DFT results

Mg3HgO4 (Cm) | PBE (remark: doubtful) | hole effective mass (harmonic mean over directions): 2.582 m0
orthorhombic ScGaN2 (#26) | PBEsol | hole effective mass (harmonic mean over directions): 3.760 m0
Hf3N2O3 (Cmcm) | PBE | hole effective mass (harmonic mean over directions): 0.951 m0
α-Ge3N4 | AM05 (remark: doubtful) | hole effective mass (harmonic mean over directions): 1.391 m0
rhombohedral BaSrZr2O6 (#160) | r2SCAN (remark: doubtful) | hole effective mass (harmonic mean over directions): 1.323 m0
rhombohedral SbFeO3 (#160), +1.5% [0001] uniaxial strain | r²SCAN+rVV10 | hole effective mass (harmonic mean over directions): 1.396 m0 | maximum spin magnetic moment on a single atom: 3.979 μ_B
orthorhombic BiInS2Te (#44), pressurized to 2 GPa | LDA (remark: doubtful) | hole effective mass (harmonic mean over directions): 0.787 m0
monoclinic Ga6P4SbAs (#6) | PBEsol | hole effective mass (harmonic mean over directions): 0.153 m0